La6Cu5Al (space group No. 65) was studied in r2SCAN meta-GGA, where its density of states at the Fermi level equals 0.74 per eV per atom.

Within r2SCAN meta-GGA, Y3In3Al (space group No. 12) is found to have an Y 4d PDOS at EF (states/eV/Y atom) of 0.83, an In 5s PDOS at EF (states/eV/In atom) of 0.025, an In 5p PDOS at EF (states/eV/In atom) of 0.26 and an Al 3p PDOS at EF (states/eV/Al atom) of 0.20.

Sr4Pd2Au (space group No. 8) was studied in r2SCAN meta-GGA, where its B0 equals 33 GPa.

Within r2SCAN meta-GGA, Ti2AgN (space group Cmcm) is found to have an average volume per atom of 13.4 Å³/atom.